Computed values

| Crystal | Space group | Case | expt. | Functional | Remark | Result |
|---|---|---|---|---|---|---|
| Ti₃V₂Mo | Cmmm, #65 | - | - | LDA | not the ground state; doubtful | density of states within about 0.4 eV of the Fermi level 1.556 states/eV per atom |
| InGaAl10N10As2 | P1 | - | - | PET-OMat-S (machine-learned potential) | - | shear modulus (Hill average) 72.72 GPa; Young's modulus (Hill average) 185.2 GPa; highest zone-centre vibration of the computed cell 727.8 cm⁻¹; energy of mixing from GaAl5N5As and InAl5N5As in the Cm structure 0.102 meV/atom; Poisson's ratio (Hill average) 0.274; Vickers hardness (empirical estimate) 10.98 GPa |
| In₂Ga₂SSe₃ | P3m1, #156 | neutral gallium vacancy defect (site 2 of 4), 48-site supercell, all Δμ = 0 relative to the elemental phases | - | MACE-MPA-0+D3(BJ) (machine-learned potential) | - | defect formation energy 2.11 eV |
| Ta₂W₂S₇Se | Cm, #8 | two-dimensional (2D) nanosheet, 1 monolayer | - | HISS | doubtful | ionization energy 6.29 eV |
| AgHg₂InSe₃S | Cm, #8 | - | - | PET-MAD-S 1.6 (machine-learned potential) | - | shear modulus (Hill average) 12.33 GPa; Young's modulus (Hill average) 33.83 GPa; highest zone-centre vibration of the computed cell 282.5 cm⁻¹; energy of mixing from AgHg2InS4 and AgHg2InSe4 in the I-42m structure 1.069 meV/atom; Poisson's ratio (Hill average) 0.372; longitudinal speed of sound in a polycrystal 3.019 km/s |
| TiZnBi | - | film, in (001) orientation,, t_film ≈ 14 Å, surface ∥ parent {001}_tet, Sn replacing the outermost Bi | - | HSE06 | doubtful | work function 4.37 eV |
| InGa₄NAs₄ | Cm, #8 | neutral arsenic vacancy defect (site 4 of 4), 30 atoms per supercell | - | r2SCAN | doubtful: the moment doesn't fit the electron count, so bands are partly filled on this k-mesh | net spin moment of the cell 0.852 μB; largest spin moment on one atom 0.052 μB |
| barium dysprosium niobate | Fm3̄m, #225 | chlorine on the oxygen site, 8.33% Cl doping | - | HSE06 | - | net spin moment of the cell 9.217 μB; largest spin moment on one atom 4.900 μB |
| PuSb | Fm-3m | (001) surface, 12.3 Å film | - | WC | - | density of states within about 0.2 eV of the Fermi level 4.890 states/eV per atom; spin polarisation near the Fermi level 96.80 %; largest spin moment on one atom 4.955 μB |
| SrBeAsH | P3m1, #156 | neutral hydrogen self-interstitial, 36 atoms per supercell | - | HSE06 | doubtful: the moment doesn't fit the electron count, so bands are partly filled on this k-mesh | calculated widest gap near the Fermi level 1.494 eV; calculated gap between filled and empty levels 0.000 eV; net spin moment of the cell 0.756 μB; largest spin moment on one atom 0.103 μB |
| YRhAl₄Ge₂ | R3̄m, #166 | - | - | r2SCAN | - | density of states within about 0.4 eV of the Fermi level 0.242 states/eV per atom |
| GaP | P42/mnm | (001) surface, 7.7 Å film | GaP (F-43m): ionisation energy = 5.83 eV (photothreshold) | TPSS | - | ionization energy 5.51 eV |